According to r²SCAN+rVV10 with HSE06 band edges, Fm-3m PrH2(111) on I-42d CaGeN2(101), fit 2 (remark: this method failed a lab check: a barrier's change between two metals on one substrate; 4f levels left out) has an electron injection barrier of 1.96 eV and a hole injection barrier of 2.05 eV.